bare Cu(111), reaction [C6H6N]* + Ta(NtBu)(NMe2)3 → NMe2* + [C6H6N]Ta(NtBu)(NMe2)2 (Ta(NtBu)(NMe2)3 = (tert-butylimido)tris(dimethylamido)tantalum) at a full inhibitor layer of aniline (bound by aniline → C6H6N* + ½ H2; 5.4 per nm²), 1.48 nm² cell, gas at 10 Pa | transition-state theory on rev-vdW-DF2//r2SCAN+rVV10 (remark: not checked against measurements; a surface atom is drawn up, over an unknown barrier; an inhibitor lifts off the surface, over an unknown barrier; from a constrained structure, not a true saddle; the products lie above the transition state; with estimated vibrations) | Ea(from adsorbed state, 250 °C) in the Arrhenius rate law: 1.55 eV | log10 of the first-order rate constant for reaction of the adsorbed species, in s⁻¹, at 250 °C: -3.8 | log10 of the backward rate constant (s⁻¹) at 250 °C: 6.7 | log10 of the reactive uptake coefficient at 250 °C: -18.7
bare Ru(0001), reaction [C4H9S]* + Hf(MeCp)2Me2 → Me* + [C4H9S]Hf(MeCp)2Me (Hf(MeCp)2Me2 = dimethylbis(methylcyclopentadienyl)hafnium) at a full inhibitor layer of butanethiol (bound by BuSH → C4H9S* + ½ H2; 5.7 per nm²), 1.57 nm² cell, gas at 10 Pa | transition-state theory on rev-vdW-DF2//r2SCAN+rVV10 (remark: not checked against measurements; a structure isn't fully relaxed; an inhibitor lifts off the surface, over an unknown barrier; from a constrained structure, not a true saddle; with estimated vibrations) | Ea(from adsorbed state, 250 °C) in the Arrhenius rate law: 3.47 eV | log10 of the first-order rate constant for reaction of the adsorbed species, in s⁻¹, at 250 °C: -22.2 | log10 of the reactive uptake coefficient at 250 °C: -36.8
hydroxylated monoclinic HfO2(-111), with 2.3 terminal OH and 2.3 bridging OH per nm², reaction O-H* + RuCp2 → O-Ru(C5H5)* + CpH (RuCp2 = bis(cyclopentadienyl)ruthenium), 1.31 nm² cell, gas at 10 Pa | transition-state theory on r2SCAN+rVV10 (remark: this method missed its lab check on sticking probabilities; the reference surface relaxed to a lower form) | Ea(from adsorbed state, 250 °C) in the Arrhenius rate law: 1.90 eV | log10 of the pre-exponential factor for the reaction from the adsorbed state in s⁻¹ at 250 °C: 12.1 | log10 of the first-order rate constant for reaction of the adsorbed species, in s⁻¹, at 250 °C: -6.2 | log10 of the backward rate constant (s⁻¹) at 250 °C: 8.7 | log10 of the reactive uptake coefficient at 250 °C: -15.5
Si0.5Ge0.5(100) surface in which each Si–Ge dimer has OH on Si and H on Ge, with the OH alternating between the two sides of the row, reaction O-[C3H9Si]* + HfCl4 → O-HfCl3* + [C3H9Si]Cl at a full inhibitor layer of (dimethylamino)trimethylsilane (bound by SiMe3(NMe2) + H* → SiC3H9* + C2H7N; 3.3 per nm²), lateral cell area 1.22 nm², under 10 Pa of gas | transition-state theory on r2SCAN+rVV10 (remark: not checked against measurements; a higher saddle may lie on the way; one random arrangement of the alloy; with estimated vibrations) | Ea(from adsorbed state, 250 °C) in the Arrhenius rate law: 2.59 eV | log10 of the pre-exponential factor for the reaction from the adsorbed state in s⁻¹ at 250 °C: 12.2 | log10 of the first-order rate constant for reaction of the adsorbed species, in s⁻¹, at 250 °C: -12.7 | log10 of the backward rate constant (s⁻¹) at 250 °C: 7.4 | log10 of the reactive uptake coefficient at 250 °C: -26.9
clean Pt(111), reaction [C4H9S]* + MoCl5 → Cl* + [C4H9S]MoCl4 at a full inhibitor layer of butanethiol (bound by BuSH → C4H9S* + ½ H2; 5.4 per nm²), lateral cell area 1.67 nm², under 10 Pa of gas | transition-state theory on r2SCAN+rVV10 (remark: not checked against measurements; a lower path may exist; each molecule is taken to wait as the bound ion; from a constrained structure, not a true saddle; the adsorbed precursor is ionized, so this holds only at about one per cell; the top may be a constrained point on the way into the layer; with estimated vibrations) | Ea(from adsorbed state, 400 °C) in the Arrhenius rate law: 1.94 eV | log10 of the pre-exponential factor for the reaction from the adsorbed state in s⁻¹ at 400 °C: 11.9 | log10 of the first-order rate constant for reaction of the adsorbed species, in s⁻¹, at 400 °C: -2.6
β-Si3N4(0001) with 6.0 OH and 6.0 NH per nm², carrying the product of O-H* + Mo(MeCp)(CO)2(NO) → O-Mo(CO)2(NO)* + MeCpH, reaction Mo(CO)2(NO)* + H2 → Mo(CO)(NO)(H2)* + CO, 1.50 nm² cell, gas at 10 Pa | transition-state theory on optB88-vdW//r2SCAN+rVV10 (remark: not checked against measurements; a higher saddle may lie on the way; the precursor's own reaction is doubtful; the saddle may be that of another motion; the slab has a lower form) | Ea(from adsorbed state, 250 °C) in the Arrhenius rate law: 1.31 eV | log10 of the first-order rate constant for reaction of the adsorbed species, in s⁻¹, at 250 °C: 1.6 | log10 of the backward rate constant (s⁻¹) at 250 °C: 12.3 | log10 of the reactive uptake coefficient at 250 °C: -12.9
Ru(0001) surface covered by disordered RuO2 with 3.8 OH/nm² (Ru native-oxide model), reaction Ru(EtCp)2 → C14H17Ru* + H* (by C-H scission, and then H2O leaves to the gas; Ru(EtCp)2 = bis(ethylcyclopentadienyl)ruthenium) at a full inhibitor layer of pyridine (bound by pyridine → pyridine*; 1.9 per nm²), lateral cell area 1.57 nm², under 10 Pa of gas | transition-state theory on rev-vdW-DF2//r2SCAN+rVV10 (remark: not checked against measurements; its electronic state is in doubt; one patch of a glass that a learned potential made; the reference layer relaxed to a lower form; with estimated vibrations) | Ea(from adsorbed state, 250 °C) in the Arrhenius rate law: 1.09 eV | log10 of the first-order rate constant for reaction of the adsorbed species, in s⁻¹, at 250 °C: 3.1 | log10 of the backward rate constant (s⁻¹) at 250 °C: 9.9 | kB T² d ln k_des/dT for the gaseous product at 250 °C: 0.53 eV | base-10 logarithm of the product desorption rate constant in s⁻¹ at 250 °C: 8.3 | log10 of the reactive uptake coefficient at 250 °C: -8.8
α-cristobalite SiO2(101) with 4.9 single silanols per nm², reaction O-H* + Ru(tmm)(CO)3 → O-Ru(CO)3(tmm·H)* (Ru(tmm)(CO)3 = tricarbonyl(trimethylenemethane)ruthenium), 1.63 nm² cell, gas at 10 Pa | transition-state theory on rev-vdW-DF2//r2SCAN+rVV10 (remark: this method missed its lab check on sticking probabilities; the saddle may be that of another motion) | Ea(from adsorbed state, 250 °C) in the Arrhenius rate law: 1.04 eV | log10 of the first-order rate constant for reaction of the adsorbed species, in s⁻¹, at 250 °C: 1.5 | log10 of the backward rate constant (s⁻¹) at 250 °C: 2.6 | log10 of the one-way (forward) rate per site in s⁻¹ at 250 °C, with no reverse reaction: -7.3
bare W(110), reaction [C8H17S]* + Hf(NMe2)4 → NMe2* + [C8H17S]Hf(NMe2)3 (Hf(NMe2)4 = tetrakis(dimethylamido)hafnium) at a full inhibitor layer of 1-octanethiol (bound by OctSH → C8H17S* + ½ H2; 6.1 per nm²), 1.48 nm² cell, gas at 10 Pa | transition-state theory on optB88-vdW//r2SCAN+rVV10 (remark: not checked against measurements; an inhibitor lifts off the surface, over an unknown barrier; from a constrained structure, not a true saddle; with estimated vibrations) | Ea(from adsorbed state, 250 °C) in the Arrhenius rate law: 10.74 eV | log10 of the first-order rate constant for reaction of the adsorbed species, in s⁻¹, at 250 °C: -95.0 | log10 of the reactive uptake coefficient at 250 °C: -108.5
amorphous Al2O3 with 7.2 OH/nm², reaction O-H* + InCp → O-In* + CpH (InCp = (cyclopentadienyl)indium) at a full inhibitor layer of (dimethylamino)trimethylsilane (bound by SiMe3(NMe2) + H* → SiC3H9* + C2H7N; 2.7 per nm²), less one molecule per cell,, lateral cell area 1.11 nm², under 10 Pa of gas | transition-state theory on optB88-vdW//r2SCAN+rVV10 (remark: not checked against measurements; one patch of a glass that a learned potential made; the slab has a lower form; with estimated vibrations) | Ea(from adsorbed state, 250 °C) in the Arrhenius rate law: 0.60 eV | log10 of the first-order rate constant for reaction of the adsorbed species, in s⁻¹, at 250 °C: 6.6 | log10 of the backward rate constant (s⁻¹) at 250 °C: 2.6 | kB T² d ln k_des/dT for the gaseous product at 250 °C: 0.61 eV | base-10 logarithm of the product desorption rate constant in s⁻¹ at 250 °C: 10.4 | log10 of the reactive uptake coefficient at 250 °C: -0.7
pristine (100) surface of TiN, reaction Si2Cl6 → Si(SiCl3)Cl2* + Cl* at a full inhibitor layer of aniline (bound by aniline → C6H6N* + ½ H2; 4.5 per nm²), less one molecule per cell,, lateral cell area 1.78 nm², under 10 Pa of gas | transition-state theory on rev-vdW-DF2//r2SCAN+rVV10 (remark: not checked against measurements; from a constrained structure, not a true saddle; the top may be a constrained point on the way into the layer; with estimated vibrations) | Ea(from adsorbed state, 400 °C) in the Arrhenius rate law: 0.78 eV | log10 of the first-order rate constant for reaction of the adsorbed species, in s⁻¹, at 400 °C: 6.3 | log10 of the backward rate constant (s⁻¹) at 400 °C: 1.8 | log10 of the one-way (forward) rate per site in s⁻¹ at 400 °C, with no reverse reaction: -3.9
(110) face of molybdenum with a half monolayer of atomic oxygen adsorbed in threefold hollow positions (2×1 periodicity), reaction Ru(tmm)(CO)3 → Ru(tmm)(CO)2* + CO* (Ru(tmm)(CO)3 = tricarbonyl(trimethylenemethane)ruthenium) at a full inhibitor layer of butanethiol (bound by BuSH → C4H9S* + ½ H2; 5.0 per nm²), lateral cell area 1.82 nm², under 10 Pa of gas | transition-state theory on rev-vdW-DF2//r2SCAN+rVV10 (remark: not checked against measurements; a higher saddle may lie on the way; with estimated vibrations) | Ea(from adsorbed state, 250 °C) in the Arrhenius rate law: 3.33 eV | log10 of the first-order rate constant for reaction of the adsorbed species, in s⁻¹, at 250 °C: -19.7 | log10 of the backward rate constant (s⁻¹) at 250 °C: -3.1 | log10 of the reactive uptake coefficient at 250 °C: -33.8